Simulation summary

Calculations on the aqueous reaction of water with Si(OH)3-NHSiH3 (a model cluster for silicon nitride) that breaks the Si–N bond with the help of H2PO4⁻ (extra explicit waters: 3, etchant: 1 M, mechanism: associative) with ωB97M-V/C-PCM//B3LYP-D4 (remark: this method missed its lab check; in ωB97M-V/SMD it lies below a neighboring minimum, so is no barrier from that side) yield a TS2 free energy referenced to the free reactants (H-transfer step, T = 25 °C) of 33.8 kJ mol⁻¹.

With ωB97M-V/SMD//B3LYP-D4, we obtain for the aqueous cleavage of the Ge-H bond of GeH(GeH3)F-H (a cluster model of germanium) by OH⁻ (3 further explicit waters, etchant at 1 mol/L, associative path) (remark: this method missed its lab check; no saddle was found, so a constrained structure stands in for it) a ΔG‡(TS2) with respect to the separated reactants for Ge–H bond scission at 25 °C of 94.6 kJ mol⁻¹.

Calculations on the combined attack of HF and H3O⁺ on a Si(OH)2F-OSiH3 cluster representing SiO2 with Si–O bond rupture in aqueous medium (with 3 extra water molecules treated explicitly, 1 mol L⁻¹ preassembled etchant, via an associative pathway) with ωB97M-V/SMD//B3LYP-D4 (remark: this method missed its lab check; in ωB97M-V/SMD it lies below a neighboring minimum, so is no barrier from that side) yield a TS2 free energy referenced to the free reactants (H-transfer step, T = 25 °C) of 29.2 kJ mol⁻¹.

Calculations on the cleavage of the Si–Ge bond by aqueous HF2⁻ in the SiH2(GeH3)-GeH3 cluster model of SiGe (extra explicit waters: 3, etchant: 1 M, mechanism: associative) with r²SCAN-D4/SMD//B3LYP-D4 (remark: this method missed its lab check; no saddle was found, so a constrained structure stands in for it) yield a ΔG‡(TS2) with respect to the separated reactants for Si–Ge bond scission at 25 °C of 78.6 kJ mol⁻¹.